Calculations on an O atom (bonded to 1 In, 1 Ga and 1 Zn at 1.88 to 2.13 Å) in amorphous InGaZnO4 (defect-free, quenched sample 8) with HSE06 on r2SCAN geometries (remark: such values missed their lab check; a learned potential made the glass) yield a quadrupole coupling C_Q of ¹⁷O of 3.55 MHz.